Calculations on the (331) surface of LiPd2Al (Fm-3m) with r²SCAN yield a surface energy per unit area of 1.37 J m-2.